MnFe (R-3m)
functional: TM
remark: doubtful
formation energy: 0.12 eV/atom

MgCuSTe (P4/mmm)
functional: SCAN
calculated band gap E_g: 0.00 eV

Be2Zn5S7 (R3m), +1% (0001) biaxial strain
functional: HSE06 hybrid DFT
average electron effective mass: 0.26 m₀

Ti3Au3Zn3Al2Ga (P-1), P-1 site ordering, fraction of unlike pairs = 67%
functional: HSE06 hybrid DFT
density of states N(E) averaged over approximately E_F ± 0.4 eV: 0.443 states/eV per atom

IrNi5 (C2/m)
functional: DFT (PBEsol)
calculated band gap E_g: 0.00 eV

ordered LaAs0.5Sb0.5 (Fd-3m)
functional: OFR2
remark: doubtful: it includes the strain energy of another functional's geometry
total energy with respect to the R-3m-ordered phase: 0.183 meV/atom

zinc-blende CdTe (F-43m), +1.5% shear strain between [001] and [110]
functional: B3LYP
calculated band gap E_g: 1.73 eV
lab value: unstrained CdTe (cubic, F-43m): band gap = 1.44 eV (direct)

C14H12N2Se4 (P-1)
functional: r²SCAN+D3(BJ)
formation energy: 0.05 eV/atom